First-principles data

Formula, Symmetry, System, Theory, Remark, Result
rhombohedral Zr3C2, "R-3m, No. 166", -, DFT-PBEsol, -, DOS within ~0.2 eV of EF 0.402 states/eV per atom
NbW2Mo, Fm-3m, -, DFT-PBEsol, -, DOS within ~0.2 eV of EF 0.388 states/eV per atom; ⟨vF⟩ 7.929 10⁵ m/s
SrAg2GaSn, Imm2, "(010) surface, 9.0 Å film", vdW-DF3-opt2, -, DOS within ~0.2 eV of EF 0.591 states/eV per atom
(11-20) rhombohedral GaGeSb surface, "R-3m, No. 166", 8.4 Å thin film, DFT-PBEsol, -, DOS within ~0.2 eV of EF 0.231 states/eV per atom
MnCoSn4, I422, "(100) surface, 12.9 Å film", DFT-HSE06, -, DOS within ~0.2 eV of EF 0.373 states/eV per atom; spin polarisation near the Fermi level -21.59 %; largest local spin magnetic moment μ_spin 4.098 Bohr magnetons
YPt2In, P21/m, "(100) surface, 10.5 Å film", DFT-HSE06, doubtful, DOS within ~0.2 eV of EF 0.410 states/eV per atom
rhombohedral IrBa, "R-3m, No. 166", -, DFT (LDA), -, DOS within ~0.2 eV of EF 1.294 states/eV per atom; ⟨vF⟩ 2.679 10⁵ m/s; largest local spin magnetic moment μ_spin 0.000 Bohr magnetons
(101) tetragonal NiPd4Mg5 surface, "P4/mmm, No. 123", 11.8 Å thin film, DFT-r2SCAN, doubtful, DOS within ~0.2 eV of EF 0.413 states/eV per atom
rhombohedral Ga2NiBa, "R-3m, No. 166", -, WC, -, DOS within ~0.2 eV of EF 0.748 states/eV per atom; ⟨vF⟩ 4.375 10⁵ m/s
(100) orthorhombic AuRuNb surface, "Cmcm, No. 63", 4.6 Å thin film, vdW-DF, -, DOS within ~0.2 eV of EF 0.937 states/eV per atom
YHg3, P63/mmc, "(10-10) surface, 11.3 Å film", DFT-r2SCAN, -, DOS within ~0.2 eV of EF 0.642 states/eV per atom
tetragonal AgAuScY, "P4mm, No. 99", -, r²SCAN-L, -, DOS within ~0.2 eV of EF 0.696 states/eV per atom; ⟨vF⟩ 4.509 10⁵ m/s
NiRh5, -, "slab model of the (110) surface, ~8 Å thick ({100} of the parent cubic lattice), outermost Ni replaced by Pd", DFT-r2SCAN, -, DOS within ~0.2 eV of EF 1.885 states/eV per atom
Ti5WCo4, P4/mmm, -, HISS, -, DOS within ~0.2 eV of EF 0.603 states/eV per atom
Mo3CoNi2Si3, Imm2, "(100) surface, 7.4 Å film", DFT-HSE06, -, DOS within ~0.2 eV of EF 0.348 states/eV per atom
(100) monoclinic Zn3Ag2Au6 surface, "C2/m, No. 12", 9.2 Å thin film, SG4, doubtful, DOS within ~0.2 eV of EF 0.354 states/eV per atom
(11-20) rhombohedral Zn2AgBa surface, "R-3m, No. 166", 6.7 Å thin film, MS-PBEl, -, DOS within ~0.2 eV of EF 0.673 states/eV per atom
(100) orthorhombic Ni3V surface, "Pmmn, No. 59", 8.1 Å thin film, LDA (VWN), -, DOS within ~0.2 eV of EF 0.913 states/eV per atom
MgV4GaC2, P-6m2, "(11-20) surface, 7.3 Å film", DFT-PBEsol, -, DOS within ~0.2 eV of EF 0.841 states/eV per atom
(101) tetragonal InSc8S4 surface, "I4/m, No. 87", 10.3 Å thin film, MVS, -, DOS within ~0.2 eV of EF 0.764 states/eV per atom
orthorhombic LaTe2S, "Cmcm, No. 63", "atomically thin sheet, 1L nanosheet", HSE06+D3(BJ), -, DOS within ~0.2 eV of EF 0.139 states/eV per atom
In3Te, P4/mmm, -, DFT-r2SCAN, doubtful, DOS within ~0.2 eV of EF 0.251 states/eV per atom
(101) tetragonal AlW4Nb5 surface, "P4/mmm, No. 123", 12.7 Å thin film, DFT-HSE06, -, DOS within ~0.2 eV of EF 0.672 states/eV per atom
tetragonal SnTe3, "P4/nmm, No. 129", -, DFT-r2SCAN, -, DOS within ~0.2 eV of EF 0.425 states/eV per atom